DFT results

amorphous HfSiO₄ with a TiZr metal gate
functional: r2SCAN
remark: a learned potential made the glass
work function Φ of the detached electrode: 3.342 eV
unrelaxed work of adhesion: 3.115 J/m²

amorphous HfSiO₄ with a crystalline Ir₃Ta metal gate, with 7 O/nm² at the interface
functional: r2SCAN
remark: a learned potential made the glass
work function Φ of the detached electrode: 5.922 eV
unrelaxed work of adhesion: 1.671 J/m²

crystalline Tc on amorphous HfSiO4
functional: r2SCAN
remark: a learned potential made the glass
work function Φ of the detached electrode: 4.722 eV
unrelaxed work of adhesion: 1.526 J/m²

amorphous HfO₂ with a crystalline MoWC₂ metal gate, with 7 O/nm² at the interface
functional: r2SCAN
remark: a learned potential made the glass
work function Φ of the detached electrode: 5.817 eV

amorphous Al₂O₃ with a crystalline TaTiN₂ metal gate, with 7 O/nm² at the interface
functional: r2SCAN
remark: a learned potential made the glass
work function Φ of the detached electrode: 6.188 eV

amorphous ZrO₂ with a largely disordered Be₃Ni metal gate, with 4.5 O/nm² at the interface
functional: r2SCAN
remark: a learned potential made the glass
work function Φ of the detached electrode: 4.276 eV

amorphous HfO₂ with a largely disordered Al₃Pt metal gate
functional: r2SCAN
remark: a learned potential made the glass
work function Φ of the detached electrode: 4.183 eV
unrelaxed work of adhesion: 2.386 J/m²

amorphous HfO₂ with a Ta₃Y metal gate
functional: r2SCAN
remark: a learned potential made the glass
work function Φ of the detached electrode: 2.938 eV
unrelaxed work of adhesion: 3.251 J/m²

crystalline PtTa on amorphous Al2O3 with 4.5 O/nm² between them
functional: r2SCAN
remark: a learned potential made the glass
work function Φ of the detached electrode: 5.135 eV
unrelaxed work of adhesion: 2.777 J/m²

amorphous HfO₂ with a crystalline Zr₃MoN₄ metal gate
functional: r2SCAN
remark: a learned potential made the glass
work function Φ of the detached electrode: 2.587 eV
unrelaxed work of adhesion: 2.322 J/m²

amorphous ZrO₂ with a crystalline Nb₃V metal gate, with 7 O/nm² at the interface
functional: r2SCAN
remark: a learned potential made the glass
work function Φ of the detached electrode: 4.866 eV
unrelaxed work of adhesion: 2.910 J/m²

amorphous HfO₂ with a crystalline Ni₃Al metal gate, with 7 O/nm² at the interface
functional: r2SCAN
remark: a learned potential made the glass
work function Φ of the detached electrode: 5.473 eV
unrelaxed work of adhesion: 3.806 J/m²

amorphous Al₂O₃ with a SbTi metal gate
functional: r2SCAN
remark: a learned potential made the glass
work function Φ of the detached electrode: 4.083 eV
unrelaxed work of adhesion: 0.682 J/m²

amorphous ZrO₂ with a CoTl metal gate
functional: r2SCAN
remark: a learned potential made the glass
work function Φ of the detached electrode: 3.691 eV
unrelaxed work of adhesion: 0.291 J/m²

largely disordered Al3Cu on amorphous ZrO2 with 2 O/nm² between them
functional: r2SCAN
remark: a learned potential made the glass
work function Φ of the detached electrode: 4.420 eV
unrelaxed work of adhesion: 2.701 J/m²

amorphous HfO₂ with a crystalline Be metal gate, with 7 O/nm² at the interface
functional: r2SCAN
remark: a learned potential made the glass
work function Φ of the detached electrode: 3.814 eV
unrelaxed work of adhesion: 3.643 J/m²

crystalline Ti3ScN4 on amorphous ZrO2 with 7 O/nm² between them
functional: r2SCAN
remark: a learned potential made the glass
work function Φ of the detached electrode: 5.373 eV

amorphous ZrO₂ with a largely disordered La₃Lu metal gate, with 4.5 O/nm² at the interface
functional: r2SCAN
remark: a learned potential made the glass
work function Φ of the detached electrode: 2.870 eV

NbTi on amorphous ZrO2
functional: r2SCAN
remark: a learned potential made the glass
work function Φ of the detached electrode: 3.688 eV
unrelaxed work of adhesion: 4.071 J/m²

Al3Ba on amorphous Al2O3
functional: r2SCAN
remark: a learned potential made the glass
work function Φ of the detached electrode: 2.308 eV
unrelaxed work of adhesion: 1.250 J/m²

amorphous Al₂O₃ with a crystalline Nb₃Mo metal gate
functional: r2SCAN
remark: a learned potential made the glass
work function Φ of the detached electrode: 4.445 eV
unrelaxed work of adhesion: 2.999 J/m²

amorphous ZrO₂ with a largely disordered Ba₃Ta metal gate, with 4.5 O/nm² at the interface
functional: r2SCAN
remark: a learned potential made the glass
work function Φ of the detached electrode: 2.540 eV

crystalline TiW on amorphous ZrO2 with 4.5 O/nm² between them
functional: r2SCAN
remark: a learned potential made the glass
work function Φ of the detached electrode: 4.905 eV
unrelaxed work of adhesion: 3.545 J/m²

amorphous ZrO₂ with a largely disordered Zr₃Ti metal gate, with 7 O/nm² at the interface
functional: r2SCAN
remark: a learned potential made the glass
work function Φ of the detached electrode: 3.479 eV

amorphous ZrO₂ with a crystalline AlNb metal gate
functional: r2SCAN
remark: a learned potential made the glass
work function Φ of the detached electrode: 4.101 eV
unrelaxed work of adhesion: 2.861 J/m²

crystalline TiAlN2 on amorphous ZrO2 with 2 O/nm² between them
functional: r2SCAN
remark: a learned potential made the glass
work function Φ of the detached electrode: 4.671 eV
unrelaxed work of adhesion: 4.381 J/m²

amorphous HfO₂ with a crystalline Mo₃Pb metal gate, with 4.5 O/nm² at the interface
functional: r2SCAN
remark: a learned potential made the glass
work function Φ of the detached electrode: 4.588 eV
unrelaxed work of adhesion: 2.055 J/m²

largely disordered Zn3Nb on amorphous Al2O3
functional: r2SCAN
remark: a learned potential made the glass
work function Φ of the detached electrode: 3.863 eV
unrelaxed work of adhesion: 1.861 J/m²

FePt on amorphous ZrO2
functional: r2SCAN
remark: a learned potential made the glass
work function Φ of the detached electrode: 4.966 eV
unrelaxed work of adhesion: 2.021 J/m²

amorphous HfO₂ with a crystalline NbN metal gate, with 2 O/nm² at the interface
functional: r2SCAN
remark: a learned potential made the glass
work function Φ of the detached electrode: 5.038 eV
unrelaxed work of adhesion: 3.938 J/m²

amorphous HfSiO₄ with a Ni₃Al metal gate
functional: r2SCAN
remark: a learned potential made the glass
work function Φ of the detached electrode: 4.327 eV
unrelaxed work of adhesion: 1.201 J/m²

amorphous HfSiO₄ with a PtSr metal gate
functional: r2SCAN
remark: a learned potential made the glass
work function Φ of the detached electrode: 2.473 eV
unrelaxed work of adhesion: 1.699 J/m²